S5 Se3 W4 (P3m1), -1% biaxial strain in the (0001) plane by PBE+D3(BJ) => εzz (z normal to the (0001) plane) 0.351 %
Mg1 O1 (Fm3̄m) by r2SCAN meta-GGA => average electron effective mass 0.37 mₑ